| formula | space group | system | method | result |
|---|---|---|---|---|
| ordered Hg₀.₄Mg₀.₆S₀.₂Se₀.₈ | R3m, no. 160 | +1.6% uniaxial strain along [0001] | DFT (PBEsol) | energy relative to the unstrained cell 1.205 meV/atom; uniaxial stress, positive in tension 0.940 GPa |
| sodium lithium rhodium sulfide (NaLi₂Rh₃S₆) | R-3, no. 148 | - | SCAN0 | calculated band gap 3.17 eV |
| iron gallium carbide (Fe₈GaC₄) | I4/m, no. 87 | on the lattice of Fe8GaN4 | DFT (PBEsol) | density of states within about 0.4 eV of the Fermi level 0.968 states/eV per atom; spin polarisation near the Fermi level -48.67 %; largest spin moment on one atom 1.331 μB |
| yttrium bismuth oxide (YBiO₄) | I4₁/amd, no. 141 | - | r2SCAN meta-GGA | lattice constant a 7.312 Å; lattice constant c 6.996 Å; density 6.426 g/cm³; mean distance to the nearest neighbour 2.047 Å; shortest distance from O to its first shell of neighbours 1.998 Å; longest distance from O to its first shell of neighbours 1.998 Å |
| Ir₃Fe intermetallic | Cmcm, no. 63 | +2% biaxial strain in the (001) plane, other dimensions held | PBEsol+DMFT | calculated band gap 0.00 eV |
| C₄H₄As₈ | P2₁/c, no. 14 | - | rVV10 | hole mass (harmonic mean over directions) 0.964 m_e |
| SrCaO2 | P-3m1 | - | HSE06+BSE | binding energy of the lowest direct exciton 0.588 eV; refractive index at 589 nm with excitons 2.067 |
| barium titanium tin oxide (Ba₂TiSnO₆) | Fm-3m, no. 225 | - | PET-OMat-S+D3(BJ) (machine-learned potential) | volume 13.6 Å³/atom |